r2SCAN run on Sc3InSi4O14 in R-3m, No. 166 (remark: doubtful: the cell and its end members may not have kept one structure) finished: mixing energy relative to In2Si2O7 and Sc2Si2O7 in the Fd-3m structure = 8.5 meV atom⁻¹